otherwise H-passivated Ge(110) surface, reaction SnH3* + H* → SnH2* + H2(g) (elimination from an adsorbed fragment; the group's H leaves with the other site's H) at two bonded surface atoms (Ge-SnH3 and Ge-H), A = 1.36 nm² per surface cell by r2SCAN+rVV10 → ZPVE correction to the activation barrier -0.06 eV, ZPE(separated products) − ZPE(initial state) -0.12 eV
InN (000-1) surface, 2×2, In adatoms, otherwise adsorbate-free, reaction NH3(g) → NH2* + H* (dissociative adsorption; NH2 goes to the In adatom and H to the N rest atom) at an adatom and the nearest rest atom (bare In and bare N), A = 1.30 nm² per surface cell by r2SCAN+rVV10 → zero-point vibrational contribution to the activation energy out of the adsorbed precursor state -0.14 eV, change in the transition-state energy on including ZPE, versus separated reactants -0.04 eV, ΔE_ZPE of adsorption, prior to reaction 0.10 eV, change in zero-point energy from the separated reactants to the product 0.06 eV
β-Si3N4(0001) terminated with 6.0 NH2 and 6.0 NH groups per nm², reaction N-H* + Al(OMe)3 → N-Al(OMe)2* + MeOH (first ligand exchange), in-plane supercell area of 1.50 nm² by r2SCAN+rVV10 → ZPVE correction to ΔE‡ referenced to the adsorbed reactants -0.08 eV, vibrational zero-point contribution to the saddle-point energy relative to the reactants at infinite separation -0.09 eV, ΔE_ZPE for reactant adsorption before reaction -0.01 eV, ΔZPVE from isolated reactants to isolated products -0.04 eV
beta-ZrF4 (100), ligand transfer F* + CH3COCl → Cl* + CH3COF, which hands Cl to a top Zr atom (originally bonded to 6 F), surface area of 1.54 nm² per cell by r2SCAN+rVV10 → ZPE correction to E_a (from the adsorbed state) -0.01 eV, difference in zero-point vibrational energy between the transition state and the separated reactants 0.05 eV, zero-point vibrational energy correction to the adsorption energy before reaction 0.06 eV, reaction ZPE change, ΔZPE_rxn (separated products minus separated reactants) 0.02 eV
unmodified (10-10) surface of B4-type (wurtzite) ZnO, ligand transfer O* + SOF2 → O-SOF* + F*, which hands F to a top Zn atom (originally bonded to 3 O), surface area of 1.34 nm² per cell by r2SCAN+rVV10 → ZPE correction to E_a (from the adsorbed state) -0.02 eV, difference in zero-point vibrational energy between the transition state and the separated reactants 0.01 eV, zero-point vibrational energy correction to the adsorption energy before reaction 0.03 eV, ΔE_ZPE for the reaction, from isolated reactants to product 0.02 eV
monoclinic-phase HfO2(-111) with no adsorbates, reaction SiH2(NEt2)2 → SiH2(NEt2)* + NEt2* (dissociative adsorption), A = 1.31 nm² per surface cell by r2SCAN+rVV10 → zero-point vibrational contribution to the activation energy out of the adsorbed precursor state -0.03 eV, change in the transition-state energy on including ZPE, versus separated reactants 0.00 eV, ΔE_ZPE of adsorption, prior to reaction 0.03 eV, change in zero-point energy from the separated reactants to the product 0.01 eV
(101) face of α-cristobalite (SiO2) bearing 4.9 single silanols (≡Si–OH) per square nanometre, reaction O-H* + AlH3(NMe3) → O-AlH2(NMe3)* + H2 (first ligand exchange), in-plane supercell area of 1.63 nm² by r2SCAN+rVV10 → ZPVE correction to ΔE‡ referenced to the adsorbed reactants 0.01 eV, vibrational zero-point contribution to the saddle-point energy relative to the reactants at infinite separation 0.06 eV, ΔE_ZPE for reactant adsorption before reaction 0.05 eV, ΔZPVE from isolated reactants to isolated products -0.12 eV
clean anatase (101) face of TiO2, reaction H2O → OH* + H* (dissociative adsorption), in-plane supercell area of 1.16 nm² by r2SCAN+rVV10 → ZPVE correction to ΔE‡ referenced to the adsorbed reactants -0.13 eV, vibrational zero-point contribution to the saddle-point energy relative to the reactants at infinite separation -0.03 eV, ΔE_ZPE for reactant adsorption before reaction 0.10 eV, ZPE contribution to the product energy relative to the separated reactants 0.04 eV
fluorinated α-Al2O3(0001), with 15.3 F per nm², ligand transfer F* + Al(CH3)3 → CH3* + AlF(CH3)2, which hands CH3 to a top Al atom (originally bonded to 3 O and 3 F; already with 1 CH3 in place of as many F), 1.37 nm² cell by r2SCAN+rVV10 (remark: other bonds change too) → ZPE correction to E_a (from the adsorbed state) -0.02 eV, difference in zero-point vibrational energy between the transition state and the separated reactants 0.00 eV
6-fold site of α-AlF3(01-12), ligand transfer F* + SiBr4 → Br* + SiFBr3, which hands Br to a top Al atom (originally bonded to 6 F), surface area of 1.92 nm² per cell by r2SCAN+rVV10 (remark: the saddle may be that of another motion) → zero-point correction to the activation barrier (from an intermediate) -0.01 eV, difference in zero-point vibrational energy between the transition state and the separated reactants 0.03 eV
Si0.5Ge0.5(100)-(2×1):Cl (one Cl per dimer atom), etch step (*Ge)(*Si)GeCl2 → the surface without it + GeCl2(g) (GeCl2 leaving; once the site has reacted with 1 HCl), at the Ge that starts bonded to Cl at 2.17, Cl at 2.18, Si at 2.41 and Ge at 2.45 Å, whose 2.41 Å bond breaks, whose 2.45 Å bond breaks, 1.22 nm² cell by r2SCAN+rVV10 (remark: includes the strain of a crowded layer; one random arrangement of the alloy) → ZPE correction to E_a -0.05 eV, zero-point contribution to the reaction energy, to separated products -0.08 eV
hydroxylated bixbyite In2O3(111), with 3.4 bridging OH per nm², reaction O-H* + O-GaEt2* → (O)2GaEt* + C2H6 (later ligand exchange; following O-H* + GaEt3 → O-GaEt2* + C2H6; the grafted Ga is bonded to one O and one OH of the surface), 1.78 nm² cell by r2SCAN+rVV10 → ZPVE correction to the activation barrier -0.14 eV, ZPE(separated products) − ZPE(initial state) -0.05 eV